DFT results

| compound | symmetry | case | method | remark | result |
|---|---|---|---|---|---|
| Zr2IrNi3Si4 | P-4m2 | neutral H interstitial, 40-atom cell | SOGGA | - | electronic DOS in a window of about ±0.4 eV centered on the Fermi energy 0.425 states/eV per atom |
| hexagonal Co7B3 | P6_3mc, No. 186 | substitutional iron impurity at the cobalt site (Fe_Co) (site 1 of 3), 1 out of 28 | DFT-r2SCAN | - | electronic DOS in a window of about ±0.4 eV centered on the Fermi energy 0.631 states/eV per atom; spin polarisation in the vicinity of the Fermi level -52.98 %; M_tot per cell 38.86 Bohr magnetons; highest spin magnetic moment among all atomic sites 2.454 Bohr magnetons |
| tetragonal WRhPt14 | P4/mmm, No. 123 | neutral tungsten-on-platinum antisite defect (W_Pt) (site 2 of 5), 32 atoms per supercell | TPSS | - | electronic DOS in a window of about ±0.4 eV centered on the Fermi energy 1.143 states/eV per atom |
| PtAl8 | I4/mmm | Ir substituting for Pt, 1 in 8 | DFT-PBEsol | - | electronic DOS in a window of about ±0.4 eV centered on the Fermi energy 0.399 states/eV per atom |
| tetragonal Ca8BiSb5 | I-4, No. 82 | neutral bismuth-on-calcium antisite defect (Bi_Ca) (site 2 of 2), 28 atoms per supercell | r²SCAN+SOC | - | electronic DOS in a window of about ±0.4 eV centered on the Fermi energy 0.475 states/eV per atom |
| Y2NbIr3 | P63/mmc | Sc substituting for Nb, 1 in 6 | r²SCAN+SOC | - | electronic DOS in a window of about ±0.4 eV centered on the Fermi energy 0.611 states/eV per atom |
| hexagonal MgYZn4 | P6/mmm, No. 191 | - | r²SCAN+D3(BJ) | - | electronic DOS in a window of about ±0.4 eV centered on the Fermi energy 0.443 states/eV per atom |
| orthorhombic Sc4PdGa3 | Pmm2, No. 25 | - | DFT (LDA) | - | electronic DOS in a window of about ±0.4 eV centered on the Fermi energy 0.823 states/eV per atom |
| tetragonal Ba2IrGaN | P4/mmm, No. 123 | - | optB88-vdW | - | electronic DOS in a window of about ±0.4 eV centered on the Fermi energy 0.608 states/eV per atom |
| cubic Cs2KNiF6 | Fm-3m, No. 225 | substitutional barium impurity at the cesium site (Ba_Cs), 1 out of 8 | DFT-r2SCAN | doubtful | electronic DOS in a window of about ±0.4 eV centered on the Fermi energy 0.440 states/eV per atom; spin polarisation in the vicinity of the Fermi level -55.73 %; M_tot per cell 11 Bohr magnetons; highest spin magnetic moment among all atomic sites 2.112 Bohr magnetons |
| tetragonal Rh3Pt | I4/mmm, No. 139 | - | DFT-PBEsol | doubtful: it relaxed to a cell whose proportions differ from the given one's by over 8% | electronic DOS in a window of about ±0.4 eV centered on the Fermi energy 1.478 states/eV per atom; modulus of rigidity (Hill average) 157.1 GPa; E_VRH 400.3 GPa; elastic stiffness constant C11 455.3 GPa; elastic stiffness constant C12 214.2 GPa; elastic stiffness constant C13 215.7 GPa |
| LaNiGeN | P4/nmm | - | r²SCAN+rVV10 | - | electronic DOS in a window of about ±0.4 eV centered on the Fermi energy 0.432 states/eV per atom |
| Pb4ZnSnHg2Te8 | C2/m | - | DFT-PBEsol | - | electronic DOS in a window of about ±0.4 eV centered on the Fermi energy 0.314 states/eV per atom |
| monoclinic Ge5Si2C | Pm, No. 6 | neutral vacancy on the carbon sublattice (V_C), 32 atoms per supercell | r²SCAN+rVV10+SOC | - | electronic DOS in a window of about ±0.4 eV centered on the Fermi energy 0.174 states/eV per atom |
| cubic Rb2NbCl6 | Fm-3m, No. 225 | neutral vacancy on the niobium sublattice (V_Nb), 36 atoms per supercell | DFT-r2SCAN | - | electronic DOS in a window of about ±0.4 eV centered on the Fermi energy 0.525 states/eV per atom |
| ScRh2CoB | P4/mmm | Ni substituting for Rh, 1 in 12 | DFT-PBEsol | - | electronic DOS in a window of about ±0.4 eV centered on the Fermi energy 0.540 states/eV per atom; spin polarisation in the vicinity of the Fermi level -40.38 %; M_tot per cell 4.78 Bohr magnetons; highest spin magnetic moment among all atomic sites 0.739 Bohr magnetons |
| Pd3In | Pm-3m | Re substituting for Pd, 1 in 24 | DFT-HSE06 | - | electronic DOS in a window of about ±0.4 eV centered on the Fermi energy 0.429 states/eV per atom |
| monoclinic Be4HfZr | C2/m, No. 12 | - | DFT-r2SCAN | - | electronic DOS in a window of about ±0.4 eV centered on the Fermi energy 0.562 states/eV per atom; alloy formation enthalpy from the P6/mmm parent compounds Be2Hf and Be2Zr 1.017 meV/atom |
| InGa2 | Fd-3m | Sn substituting for Ga, 1 in 16 | WC | doubtful | electronic DOS in a window of about ±0.4 eV centered on the Fermi energy 0.433 states/eV per atom |
| rhombohedral ZrTi4N2 | R-3m, No. 166 | - | DFT-r2SCAN | - | electronic DOS in a window of about ±0.4 eV centered on the Fermi energy 0.873 states/eV per atom |
| cubic ZnCr2Te4 | Fd-3m, No. 227 | - | DFT-PBEsol | - | electronic DOS in a window of about ±0.4 eV centered on the Fermi energy 0.233 states/eV per atom; spin polarisation in the vicinity of the Fermi level 51.44 %; highest spin magnetic moment among all atomic sites 3.008 Bohr magnetons |
| Mg12In3Ga | P4/mmm | - | DFT-HSE06 | - | electronic DOS in a window of about ±0.4 eV centered on the Fermi energy 0.354 states/eV per atom |
| rhombohedral Pt2CuZn | R-3m, No. 166 | neutral vacancy on the platinum sublattice (V_Pt), 36 atoms per supercell | WC | - | electronic DOS in a window of about ±0.4 eV centered on the Fermi energy 0.475 states/eV per atom |
| monoclinic Hf2VTa2C5 | Cm, No. 8 | - | DFT-PBEsol | - | electronic DOS in a window of about ±0.4 eV centered on the Fermi energy 0.322 states/eV per atom |